crystal, case, functional, remark, harmonic wavenumber [cm-1], harmonic wavenumber with D in place of H [cm-1]
amorphous SiO2 surface with 4.1 OH groups per nm², "band of the Si-O stretch of O bonded to Hf and Si (mixed with the bend of OH bonded to Hf and Si; the higher in wavenumber of 2 such; one mode per cell) at the reacting site after the step O-H* + O-Hf(OH)3* → (O)2Hf(OH)2* + H2O (earlier: HfCl4 binds at O-H and loses Cl as HCl, then H2O replaces the grafted group's Cl with OH, releasing HCl (three times)), lateral cell size 1.5 nm²", r2SCAN+rVV10, "such values missed their lab check in r2SCAN+rVV10; one small patch, and a learned potential made the glass; the product may have lower forms", 1077, 1066